With rVV10, we obtain for C₆N₄ [P2₁/c] (at a pressure of 1 GPa) a lowest optical phonon frequency at Γ (imaginary shown as negative) of 49.52 cm^-1.